DFT results

Task: estimate the HSE06 on r²SCAN geometries result for an O atom (neighbours Ga at 1.80 Å (which has 3 O), Ga at 1.91 Å (5 O), Ga at 1.95 Å (5 O); 3.27 Å from the defect) at an O vacancy holding one H (charge 0; as H on metal; the missing O was bonded to 2 Ga and 1 Zn; nearest metals Ga at 1.6 Å, Ga at 1.9 Å, Zn at 2.3 Å, Ga at 3.0 Å and Ga at 3.3 Å) in a-GaZnO (Ga:Zn = 5:1) (remark: not checked against measurements; a learned potential made the glass; this form is never the stable one in HSE06).
Answer: Fermi contact coupling A_iso of ¹⁷O -42.1 MHz, ¹⁷O hyperfine principal value (smallest in magnitude) -31.5 MHz, ¹⁷O hyperfine tensor eigenvalue of second-largest magnitude -32.3 MHz and ¹⁷O hyperfine coupling Azz (largest-magnitude principal value) -62.5 MHz

Q: What does RPBE on r²SCAN geometries give for Pd_i in amorphous Ru46W28N26 (geometry-optimized from the largest cavities, site average) (remark: the same calculation in r2SCAN missed its lab check; a learned potential made the glass; the glass settled further at some sites; single hops understate the barrier to diffusion)?
A: The migration barrier of the lowest-energy single hop, relative to its starting site is 1.38 eV and the dissolution energy at the saddle point of the lowest-barrier hop, relative to bulk Pd is 1.94 eV.

Q: What does r²SCAN ΔSCF on r²SCAN+rVV10 geometries give for a surface Hf atom (bonded to 4 O, and to C of the adsorbate; 0.9 Å below the adsorbate-free surface's top heavy atom) beside intact adsorbed SiMe3(NHSiMe3) on bare monoclinic HfO2(001) (coverage 0.95 per nm²) (remark: its lab check passed, but had no case like this; the surface is metastable, as it has a lower form; its calibration, in a metal, may not carry over; at best metastable, as a reacted form is lower; a bond of the surface opens; less sure for a transition metal in a compound)?
A: The binding energy Eb of the hafnium 4f7/2 level with respect to the vacuum level of the surface without adsorbates (calibrated to one measured line) is 22.36 eV.

Q: What does rev-vdW-DF2 give for the reaction Ru(acac)2(CO)* → Ru(acac)(CO)* + acac* on Al/Ru-terminated RuAl(110) (acac: acetylacetonate)?
A: The Ru-O bond length in the transition state (breaking bond) is 2.98 Å, the modulus of the imaginary harmonic frequency of the transition structure on a rigid slab is 78 cm-1, the net Bader charge of the adsorbate at the transition state is -2.63 e and the change in forward activation energy on including zero-point energy is -0.02 eV.